Calculated properties

Li4MoO5 (No. 2) / r2SCAN shifted to the HSE06 gap / refractive index at 589 nm (at 35° from b) 2.10 / refractive index at 589 nm (at 35° from c) 2.20 / refractive index at 589 nm (at 34° from a) 2.28
Rb3Bi2ScSe6 (No. 12) / r2SCAN+rVV10 / electron density of states mass 0.86 m_e / effective density of conduction states at 300 K 2e+19 per cm³ / distance to the next conduction band 0.61 eV / hole mass 0.73 m_e / hole density of states mass 4.0 m_e / effective density of valence states at 300 K 2e+20 per cm³
Sr4SbAs2 (No. 122) / r2SCAN+rVV10 / reflectance (450 nm) 38 % / reflectance (550 nm) 25 % / reflectance (633 nm) 18 % / reflectance (650 nm) 17 %
C14H15N3O (No. 4) / r2SCAN+rVV10 / formation energy -0.11 eV/atom
ordered Ti2Te2.5S0.5 (No. 12) / r2SCAN / field gradient Vzz (S) -2.25 ×10²¹ V/m² / field gradient's asymmetry (S) 0.26 / quadrupole coupling size (S) 3.78 MHz / highest NQR line (S) 1.91 MHz
CoPtSn4 (No. 123) / r2SCAN / colour CIELAB (L*) 80 / colour CIELAB (a*) -1 / colour CIELAB (b*) 3 / colour CIELAB (C*) 3
Ti4Ni15Cu (No. 123) / r2SCAN / states at the Fermi level 0.34 per eV per atom
YRh6Zn5 (No. 71) / r2SCAN / states at the Fermi level per eV per atom of its element (Y 4d) 0.21 / states at the Fermi level per eV per atom of its element (Rh 4d) 0.61 / states at the Fermi level per eV per atom of its element (Zn 3d) 0.017
CaPdP2O7 (Imma) / r2SCAN / mean Bader charge (Ca) 1.71 e / mean Bader charge (Pd) 0.94 e / mean Bader charge (P) 3.87 e / mean Bader charge (O) -1.48 e
Rb2ZnI4 (P21/m) / r2SCAN+rVV10 / mean Bader charge (Rb) 0.84 e / mean Bader charge (Zn) 0.80 e / mean Bader charge (I) -0.62 e
Ba3TiS5 (No. 140) / r2SCAN+rVV10 / bulk over shear modulus 1.68 / longitudinal sound speed 4.36 km/s / transverse sound speed 2.51 km/s / mean sound speed 2.79 km/s / Debye temperature 276 K / minimum lattice thermal conductivity 0.58 W/(m K)
NiVSbO6 (No. 163) / r2SCAN+U / electron density of states mass 5.2 m_e / effective density of conduction states at 300 K 3e+20 per cm³ / distance to the next conduction band of its spin 0.00 eV / hole mass 5.2 m_e / hole density of states mass 6.2 m_e / effective density of valence states at 300 K 3.8e+20 per cm³
SnO (Cmce) / r2SCAN+rVV10 / mean electron effective mass 0.33 m_e
Ca2Ni4AlSn3 (No. 115) / r2SCAN / mean Bader charge (Ca) 1.41 e / mean Bader charge (Ni) -0.86 e / mean Bader charge (Al) 1.23 e / mean Bader charge (Sn) -0.20 e
C32H34N2O2S2 (No. 2) / r2SCAN+rVV10 / energy above hull 140 meV/atom / cohesive energy 4.93 eV/atom / density 1.42 g/cm³
C6H8BKN4 (Cmc21) / HSE06 / calculated least direct gap 5.83 eV / calculated band gap with spin-orbit coupling 5.76 eV
YMn3Si2 (No. 12) / r2SCAN / log moment slope with log volume 1.32 / hydrostatic bulk modulus 77.1 GPa
Li2YMnSe4 (No. 10) / HSE06 / calculated gap of one spin 2.45 eV
CsKNbF6 (No. 163) / r2SCAN shifted to the HSE06 gap / calculated onset above band gap 5.53 eV / onset of direct absorption at 10 per μm 8.25 eV / direct absorption at 589 nm 0.00 per μm / efficiency of an ideal solar cell 0.5 μm thick by direct absorption 0.4 %
FeRh2Ir (No. 119) / r2SCAN / states at the Fermi level 0.71 per eV per atom
LaMnCoC2 (No. 119) / r2SCAN / reflectance (450 nm) 44 % / reflectance (550 nm) 47 % / reflectance (633 nm) 52 % / reflectance (650 nm) 52 %
La2Ru3Ge5 (Ibam) / r2SCAN / absorption of a small sphere in water (400 to 700 nm) 12 μm²/μm³ / absorption of a small sphere in water (700 to 1350 nm) 5.1 μm²/μm³
TiZn2Al5 (C2/m) / r2SCAN / formation energy -0.16 eV/atom
LaTeS (P4/nmm) / r2SCAN+rVV10 / field gradient Vzz (La) -6.08 ×10²¹ V/m² / field gradient's asymmetry (La) 0.00 / quadrupole coupling size (La) 30.3 MHz / highest NQR line (La) 6.49 MHz / field gradient Vzz (Te) -31.9 ×10²¹ V/m² / field gradient's asymmetry (Te) 0.00